According to band alignment in G0W0 (on r²SCAN's bands), Ba2Bi2O5 (100) (space group P2_1/c) has an ionisation potential of the most stable crystal face from one-shot GW of 5.79 eV and an electron affinity χ at the G_0W_0 level of 2.58 eV. At the band alignment in G0W0 (on r²SCAN's bands) level, Ba3BeO4 (0001) (space group R-3c) (remark: about 1.1 eV less on a face of like energy) shows an ionisation potential of the most stable crystal face from one-shot GW of 4.74 eV and an electron affinity χ at the G_0W_0 level of -0.01 eV. According to band alignment in G0W0 (on r²SCAN's bands), Ca2BeGeSiO7 (10-1) (space group P2_1) (remark: about 0.7 eV more on a face of like energy) has an ionisation potential of the most stable crystal face from one-shot GW of 8.77 eV and a one-shot GW electron affinity at the most stable facet of 1.30 eV. According to band alignment in G0W0 (on r²SCAN's bands), the (0001) surface of Rb2BaMo2O8 (space group R-3m) (remark: the crystal distorts in a learned potential) has an ionisation potential of the most stable crystal face from one-shot GW of 6.92 eV and a one-shot GW electron affinity at the most stable facet of -0.40 eV. At the band alignment in G0W0 (on r²SCAN's bands) level, SrGe(BO3)2 (10-14) (space group R-3) shows an ionisation potential of the most stable crystal face from one-shot GW of 9.06 eV and a one-shot GW electron affinity at the most stable facet of 1.24 eV. At the band alignment in G0W0 (on r²SCAN's bands) level, K4Na14Ba9O18 (001) (space group C2/m) shows an ionisation potential of the most stable crystal face from one-shot GW of 3.02 eV and an electron affinity χ at the G_0W_0 level of -1.67 eV. At the band alignment in G0W0 (on r²SCAN's bands) level, BaGeB2O6 (101) (space group I4/m) (remark: the crystal distorts in a learned potential) shows an ionisation potential of the most stable crystal face from one-shot GW of 8.98 eV and a one-shot GW electron affinity at the most stable facet of 1.73 eV. According to band alignment in G0W0 (on r²SCAN's bands), Sm3AlO6 (10-11) (space group R-3) (remark: 4f levels left out) has an ionisation potential of the most stable crystal face from one-shot GW of 6.25 eV and a one-shot GW electron affinity at the most stable facet of -0.27 eV. According to band alignment in G0W0 (on r²SCAN's bands), SiC3 (102) (space group I-42d) (remark: a learned potential puts a cut that couldn't be used 0.67 J/m² lower) has an ionisation potential of the most stable crystal face from one-shot GW of 6.90 eV and an electron affinity χ at the G_0W_0 level of 4.22 eV. According to G₀W₀@r²SCAN, with the vacuum from r²SCAN, Sr3WO6 (11-20) (space group R-3) (remark: from the mean of two faces 0.7 eV apart; about 0.3 eV less on a face of like energy) has an ionisation potential of the most stable crystal face from one-shot GW of 5.94 eV and a one-shot GW electron affinity at the most stable facet of 0.55 eV. According to band alignment in G0W0 (on r²SCAN's bands), CsBa3O(N3)2F3 (001) (space group C2/m) (remark: from the mean of two faces 0.3 eV apart; about 1.0 eV less on a face of like energy) has an ionisation potential of the most stable crystal face from one-shot GW of 6.51 eV and an electron affinity χ at the G_0W_0 level of 1.33 eV. At the band alignment in G0W0 (on r²SCAN's bands) level, the (001) surface of Rb4CaY2HfO8 (space group Cmce) shows an ionisation potential of the most stable crystal face from one-shot GW of 2.82 eV and an electron affinity χ at the G_0W_0 level of -3.25 eV.